Simulation summary

Measurements on unstrained MgSiO3 (enstatite, Pbca) find a band gap of 8.8 eV (300 K, normal-incidence specular reflectance). hybrid DFT (HSE06) gives ilmenite-type magnesium metasilicate (+0.75% uniaxial strain along [1-100]) a calculated band gap of 8.06 eV. PET-OMAD-S (machine-learned potential) predicts that CsF2 [I4/mmm] (+5.4% shear strain between [110] and [001]) (remark: doubtful: the differences between the cells may be largely numerical noise or rounding; without LO-TO splitting) has a highest zone-center phonon of 368 cm⁻¹.